[r²SCAN+rVV10] (101)-oriented alpha-cristobalite SiO₂ with 4.9 Q3 Si-OH surface sites per nm², band of the Si-O stretch of OH bonded to Si (mixed with the bend of OH bonded to Si; motion of the slab's own bonds; the lower in wavenumber of 2 such; one mode per cell) at the reacting site before the step O-MoCl4* + N2H4 → O-MoCl3(NHNH2)* + HCl (earlier: MoCl5 binds at O-H and loses Cl as HCl), cell area 1.6 nm² (remark: such values missed their lab check in r2SCAN+rVV10): harmonic wavenumber = 912 cm-1